Simulation summary

Crystal; Symmetry; Theory; Result
CaZn₂Ga₂; I4/mmm, #139; r²SCAN; DOS(EF) 0.33 per eV per atom
Ag₆SbF₁₂; R-3, #148; r²SCAN; "bare plasma frequency ωpl 0.46 eV; rms band velocity at the Fermi level 0.64 ×10⁵ m/s; ρλ 158 ×10⁻¹⁶ Ω m²; minimum unscreened plasma frequency 0.32 eV; plasma frequency along the direction where it is highest 0.51 eV; resistivity scaling figure of merit ρλ for the best axis 128 ×10⁻¹⁶ Ω m²"
La3PtCu; C2/m; r²SCAN; formation energy from the elements -0.55 eV per atom
Y₂CuSb; Amm2, #38; r²SCAN; "average Bader volume per Y atom 18.0 Å3; average Bader volume per Cu atom 26.8 Å3; average Bader volume per Sb atom 35.8 Å3"
La₂PI₂; P-3m1, #164; r²SCAN+rVV10; "shear elastic modulus 15.0 GPa; tensile modulus 38.1 GPa; Poisson coefficient 0.27; ρ 5.29 g/cm^3; bulk modulus under hydrostatic loading 26.3 GPa; universal elastic anisotropy index 1.0"
Y₆PtSe₂S₃; C2/m, #12; r²SCAN; "intensity reflection coefficient at 450 nm 18 %; intensity reflection coefficient at 550 nm 42 %; intensity reflection coefficient at 633 nm 55 %; intensity reflection coefficient at 650 nm 56 %"
TlInCl2; Amm2; r²SCAN+rVV10; V/N 28.9 Å3/atom
LaY₄; I4/m, #87; r²SCAN; "bare plasma frequency ωpl 2.27 eV; rms band velocity at the Fermi level 2.32 ×10⁵ m/s; ρλ 23.6 ×10⁻¹⁶ Ω m²; minimum unscreened plasma frequency 1.96 eV; plasma frequency along the direction where it is highest 2.80 eV; resistivity scaling figure of merit ρλ for the best axis 15.6 ×10⁻¹⁶ Ω m²"
Rb₃Ca₂PaSe₆; C2/m, #12; r²SCAN+rVV10; "effective hole mass along a direction 8° from the a axis 2.8 m₀; hole eff. mass (b direction) 3.2 m₀; effective hole mass along a direction tilted 8° from the normal to the a–b plane 7.7 m₀"
CuAuZn₆; P-1, #2; r²SCAN; bulk modulus K 105 GPa
CaRh₆SiP₃; P-6m2, #187; r²SCAN; "nearest-neighbour Rh–P distance 2.35 angstrom; nearest-neighbour Rh–Si distance 2.46 angstrom; nearest-neighbour Ca–P distance 2.94 angstrom"
SmMo6Se8; R-3; r²SCAN; maximum ρλ over the transport axes 100 ×10⁻¹⁶ Ω m²
W4Cr2Al3C3; C2/c; r²SCAN; DOS(EF) 0.40 per eV per atom
Na8EuSn6; P21/m; r²SCAN; DOS(EF) 0.17 per eV per atom
(H3O)2HfF6; C2/c; r²SCAN+rVV10; "density of states effective mass for electrons 34 m₀; 300 K effective density of conduction-band states NC 4.9e+21 cm^-3; E_CB2 − E_CB1 0.00 eV; hole mass 18 m₀; hole DOS effective mass 26 m₀; effective DOS Nv (T = 300 K) 3.2e+21 cm^-3"
BaMgNiF₇; P2₁/c, #14; r²SCAN+U; "average Bader volume per Ba atom 23.0 Å3; average Bader volume per Mg atom 4.5 Å3; average Bader volume per Ni atom 7.0 Å3; average Bader volume per F atom 13.1 Å3"
Ni₄IrPd₃; I4/mmm, #139; r²SCAN; "bare plasma frequency ωpl 5.30 eV; rms band velocity at the Fermi level 3.90 ×10⁵ m/s; ρλ 8.89 ×10⁻¹⁶ Ω m²; minimum unscreened plasma frequency 4.94 eV; plasma frequency along the direction where it is highest 5.46 eV; resistivity scaling figure of merit ρλ for the best axis 7.99 ×10⁻¹⁶ Ω m²"
Zr₃Ga₅; Cmcm, #63; r²SCAN; "C44 55.3 GPa; C55 67.0 GPa; C66 44.4 GPa"
Lu₃Pt₄; R-3, #148; r²SCAN; "real relative permittivity (n² − k²) at 633 nm -2.2; ε2 at 633 nm 18"
CeS₂Br₂; C2/m, #12; HSE; "calculated Eg^dir 1.73 eV; calculated Eg (with SOC) 1.62 eV"
Ca₂IrGa₇; P-4m2, #115; r²SCAN; "ratio of absorption cross-section to particle volume for a small sphere suspended in water at wavelengths of 400 to 700 nm 12 μm²/μm³; ratio of absorption cross-section to particle volume for a small sphere suspended in water at wavelengths of 700 to 1350 nm 5.6 μm²/μm³"
NaBa₃NbS₆; R-3c, #167; r²SCAN+rVV10 shifted to the HSE06 gap; "calculated absorption onset relative to the band gap 0.02 eV; energy at which direct absorption first reaches 10 per micrometre 2.06 eV; α_direct at λ = 589 nm 14 per μm; ideal PCE at 0.5 μm absorber thickness (direct transitions only) 25.9 %"
TiPt₂Zn; Pmmn, #59; r²SCAN; "size of the Zn NMR quadrupolar coupling CQ 3.49 MHz; frequency of the uppermost Zn NQR line 0.992 MHz"
NaPd(SO₄)₂; C2/m, #12; r²SCAN; ⟨μ_spin(Pd)⟩ including induced moments 1 μB